Hf$_2$Zr$_2$TaS$_{10}$ (P-3m1), neutral S vacancy (V$_\text{S}$) (site 1 of 5), 45-atom simulation cell, with respect to the elemental phases by optB88-vdW (remark: doubtful: it includes the strain energy of another functional's geometry) -> E$_{form}$ 3.83 eV
Ti$_3$IrCo$_2$ (P4/mmm), neutral C in an interstitial position (C$_\text{i}$), 24-atom simulation cell, with respect to the elemental phases by HSE06 (remark: doubtful: it includes the strain energy of another functional's geometry) -> E$_{form}$ 0.67 eV
lithium triniobate (P1), neutral O vacancy (V$_\text{O}$) (site 4 of 8), 36-atom simulation cell, with respect to the elemental phases by GAM (remark: doubtful: it includes the strain energy of another functional's geometry) -> E$_{form}$ 4.15 eV
HfV$_6$P$_4$ (P-6m2), neutral P vacancy (Vac$_\text{P}$) (9-fold site), 33-atom simulation cell, with respect to the elemental phases by PBEsol -> E$_{form}$ 4.15 eV
Sn$_2$ZnO$_3$ (Pmn2$_1$), neutral Zn vacancy (V$_\text{Zn}$), 24-atom simulation cell, with respect to the elemental phases by rVV10 -> E$_{form}$ 2.74 eV
Mg$_2$HgZn$_5$S$_8$ (P3m1), neutral S vacancy (V$_\text{S}$) (site 8 of 8), 64-atom simulation cell, with respect to the elemental phases by MACE-MPA-0 (machine-learned potential) -> E$_{form}$ 4.07 eV
RuIr3O8 (R-3), neutral Ir vacancy, 24-atom cell, from the pure elements by r²SCAN -> E$_{form}$ 3.66 eV
Pd3Ge (I4/mcm), neutral Pd vacancy (12-fold site), 32-atom cell, Ge-rich by HSE06 (remark: doubtful: it includes the strain energy of another functional's geometry) -> E$_{form}$ 0.87 eV
MgPb$_2$Sn$_2$Se$_5$ (Imm2), neutral Sn vacancy (V$_\text{Sn}$) (site 2 of 2), 30-atom simulation cell, with respect to the elemental phases by r2SCAN+rVV10 -> E$_{form}$ 0.86 eV
Ir$_2$CoAl$_4$ (R-3m), neutral interstitial Al (Al$_\text{i}$), 28-atom simulation cell, with respect to the elemental phases by PET-OMat-S (machine-learned potential) -> E$_{form}$ -0.05 eV
SrBiVO5 (P-1), neutral V vacancy, 32-atom cell, from the pure elements by HSE06 (remark: doubtful: two programs disagree under PBEsol) -> E$_{form}$ 11.99 eV
Li$_2$PtAl (F-43m), neutral Li-on-Pt antisite defect (Li$_\text{Pt}$), 64-atom simulation cell, with respect to the elemental phases by PBEsol (remark: doubtful) -> E$_{form}$ 2.43 eV